an adlayer of Me-amd on Al/Ru-terminated RuAl(110), 1.01 nm² cell, Me-amd: N,N'-dimethylacetamidinate / RPBE//rev-vdW-DF2 (remark: not checked against measurements) / average formation energy per adsorbate at a coverage of 1.0 nm⁻², relative to gas-phase CH₄, NH₃ and H₂: 4.84 eV / average formation energy per adsorbate at a coverage of 2.0 nm⁻², relative to gas-phase CH₄, NH₃ and H₂: 4.89 eV / average formation energy per adsorbate at a coverage of 3.0 nm⁻², relative to gas-phase CH₄, NH₃ and H₂: 5.31 eV / average formation energy per adsorbate at a coverage of 3.9 nm⁻², relative to gas-phase CH₄, NH₃ and H₂: 5.86 eV
atomic H adsorbed on the Al-terminated (110) surface of D0₂₃ ZrAl₃, surface cell area 1.47 nm² / rev-vdW-DF2 (remark: not checked against measurements; lies above a mixture of thinner and denser layers in rev-vdW-DF2) / ΔE_f per adsorbate at 10.2 nm^-2 vs. H₂(g), mean: -0.13 eV / ΔE_f per adsorbate at 14.3 nm^-2 vs. H₂(g), mean: -0.08 eV / ΔE_f per adsorbate at 16.3 nm^-2 vs. H₂(g), mean: -0.07 eV
an adlayer of EtCp on Al-terminated NiAl(100), 1.49 nm² cell / RPBE//rev-vdW-DF2 (remark: not checked against measurements) / adlayer formation energy per adsorbate at 4.7/nm², with gaseous CH₄ and H₂ as reference states: 8.61 eV
adlayer of EtCp on Al-terminated Ni2Al3(10-11), surface cell area 1.93 nm² / r²SCAN+rVV10//rev-vdW-DF2 (remark: not checked against measurements) / adlayer formation energy per adsorbate at 4.1/nm², with gaseous CH₄ and H₂ as reference states: 7.10 eV
rhodium (100) substrate carrying an adsorbed layer of atomic carbon, surface cell area 1.16 nm² / RPBE//rev-vdW-DF2 / adlayer formation energy per adsorbate at 12.0/nm², with gaseous CH₄ and H₂ as reference states: 1.64 eV
SiF adsorbed on Ir(100), surface cell area 1.19 nm² / optB88-vdW//rev-vdW-DF2 (remark: lies above a mixture of thinner and denser layers in rev-vdW-DF2) / average formation energy per adsorbate at a coverage of 2.5 nm⁻², relative to gas-phase HF, SiH₄ and H₂: -4.10 eV
adlayer of CuCp on Al/Cu-terminated θ-CuAl2(101), surface cell area 1.41 nm² / RPBE//rev-vdW-DF2 (remark: not checked against measurements; may be far too high, as forms that rebuild the surface were set aside) / average formation energy per adsorbate at a coverage of 5.0 nm⁻², relative to bulk Cu and gas-phase CH₄ and H₂: 7.50 eV
adlayer of atomic Ni on Ni/Si-terminated NiSi(010) (axes b < a < c), surface cell area 1.16 nm² / optB88-vdW//rev-vdW-DF2 (remark: not checked against measurements; the surface itself rearranges) / adlayer formation energy per adsorbate at 3.5/nm², with bulk Ni as the reference state: -0.44 eV / adlayer formation energy per adsorbate at 6.9/nm², with bulk Ni as the reference state: -0.34 eV
adlayer of Me-amd on Co/Si-terminated CoSi₂(110), 1.62 nm² cell, Me-amd: N,N'-dimethylacetamidinate / optB88-vdW//rev-vdW-DF2 (remark: not checked against measurements) / average formation energy per adsorbate at a coverage of 0.6 nm⁻², relative to gas-phase CH₄, NH₃ and H₂: 2.58 eV / average formation energy per adsorbate at a coverage of 1.2 nm⁻², relative to gas-phase CH₄, NH₃ and H₂: 2.65 eV / average formation energy per adsorbate at a coverage of 1.9 nm⁻², relative to gas-phase CH₄, NH₃ and H₂: 2.69 eV / average formation energy per adsorbate at a coverage of 2.5 nm⁻², relative to gas-phase CH₄, NH₃ and H₂: 2.71 eV / average formation energy per adsorbate at a coverage of 3.1 nm⁻², relative to gas-phase CH₄, NH₃ and H₂: 2.90 eV / average formation energy per adsorbate at a coverage of 3.7 nm⁻², relative to gas-phase CH₄, NH₃ and H₂: 3.22 eV
an adlayer of CH3C on Al/Cu-terminated η2-CuAl(001) (axes b < c < a), 1.23 nm² cell / r²SCAN+rVV10//rev-vdW-DF2 (remark: not checked against measurements) / adlayer formation energy per adsorbate at 0.8/nm², with gaseous CH₄ and H₂ as reference states: 2.36 eV / adlayer formation energy per adsorbate at 4.1/nm², with gaseous CH₄ and H₂ as reference states: 2.37 eV
adlayer of Cp on Si/Ti-terminated C54-TiSi2(131) (axes a < b < c), surface cell area 1.84 nm² / optB88-vdW//rev-vdW-DF2 (remark: not checked against measurements) / adlayer formation energy per adsorbate at 3.8/nm², with gaseous CH₄ and H₂ as reference states: 4.81 eV / adlayer formation energy per adsorbate at 4.3/nm², with gaseous CH₄ and H₂ as reference states: 5.09 eV